Q: What does DFT-HSE06 give for BaCaSbI in R-3m?
A: The calculated layer band gap is 2.50 eV.

Q: What does DFT-HSE06 give for orthorhombic CmBr₃ in Cmcm?
A: The calculated layer band gap is 4.27 eV.